First-principles data

The etch step (*NH)2(*O)Si(OH) + HF(g) → (*NH)2SiF(OH) + *OH (HF breaking the Si-O back bond, with a neighbouring group of the surface as the proton's relay) on amorphous Si₂N₂O surface with 1.7 NH₂/nm², 3.4 OH/nm² and 3.4 NH/nm² (1.18 nm² slab cell, reaction at the Si with starting bonds of 1.62 and 1.66 Å to O and 1.70 and 1.73 Å to N, of which the 1.66 Å one is cleaved) was studied in HSE06-D3(BJ)//r2SCAN+rVV10 (remark: r2SCAN+rVV10 missed its lab check on barriers; a higher saddle may lie on the way; its edge-sharing tetrahedra may be unusually reactive; one patch of a glass that a learned potential made; one site of one small amorphous model; the saddle covers only a later part of the step; the saddle covers only part of the step; the surface is metastable, as it has a lower form), where its back-reaction barrier equals 2.37 eV.
Within r2SCAN+rVV10, the etch step (*Si)Si(OH)3 + H2O(g) + H2O(g) → *SiH + H2O(g) + Si(OH)4(g) (H2O breaking the last Si-Si back bond, with a second H2O as the proton's relay; once the site has reacted with 2 H2O) on hydrogen-terminated silicon (111) with one Si-H bond per top-layer atom (periodic slab with a lateral area of 1.15 nm²) (remark: this method missed its lab check on barriers; may include the relief of strain in an etched pit) is found to have an activation energy Ea of the reverse reaction from an intermediate of 2.40 eV.
Within r2SCAN+rVV10, the etch step HBr(g) → Br (on 1 Ti) + H (on 1 O) (HBr splitting its H-Br bond, starting over Ti and O) on fluorinated anatase TiO2(001), with 4.7 terminal F per nm² (lateral cell area of 1.28 nm²) (remark: not checked against measurements; a higher saddle may lie on the way; the saddle covers only a later part of the step; the saddle covers only part of the step) is found to have a transition-state energy relative to the final state, ETS − EFS of 0.75 eV.
Within HSE06-D3(BJ)//r2SCAN+rVV10, the etch step *HfF4 + HF(g) → *HfF4-F + H (on 1 O) (HF splitting its H-F bond) on amorphous HfO₂ surface with an F coverage of 6.7 nm⁻² (Hf site, CN = 7, starting bonds (Å): O 1.96/2.03/2.03, F 2.16/2.18/2.25/2.43, cell 1.19 nm²) (remark: not checked against measurements; a barrierless path may exist; a higher saddle may lie on the way; one patch of a glass that a learned potential made; one site of one small amorphous model; other bonds change too; the product isn't quite the equation's; the saddle covers only a later part of the step; the saddle covers only part of the step; the surface is metastable, as it has a lower form) is found to have a transition-state energy relative to the final state, ETS − EFS of 0.09 eV.